{"compound": "Li2HfTiPt2In2", "space_group": "P-4m2", "method": "r2SCAN meta-GGA", "mean Li Bader volume [Å3]": 3.3, "mean Hf Bader volume [Å3]": 15.2, "mean Ti Bader volume [Å3]": 11.9, "mean Pt Bader volume [Å3]": 28.3, "mean In Bader volume [Å3]": 20.5}
{"compound": "Sr2Ni3CuSi2", "space_group": "P3m1", "method": "r2SCAN meta-GGA", "average net Bader charge per Sr atom [e]": 1.35, "average net Bader charge per Ni atom [e]": -0.60, "average net Bader charge per Cu atom [e]": -0.41, "average net Bader charge per Si atom [e]": -0.24}